Simulation summary

Task: estimate the LDA+U result for manganese pyroarsenate (Mn₂As₂O₇) in C2/m (no spin) (remark: doubtful: it includes the strain energy of another functional's geometry).
Answer: energy relative to the ferromagnetic start 3209 meV per Mn atom